Simulation summary

Within AM05, PbPtSi [F-43m, cubic] is found to have a density of states within about 0.2 eV of the Fermi level of 0.412 states/eV per atom and a mean Fermi velocity of 8.182 10⁵ m/s. InAlP2 [P-4m2] was studied in PBEsol, where its density equals 3.718 g/cm³ and its mean distance to the nearest neighbour equals 2.420 Å.